1. 2H-MoTe$_{2}$, neutral vacancy on the Te sublattice (VTe), tellurium-rich, 24 atoms/cell: r2SCAN+rVV10 formation energy 3.05 eV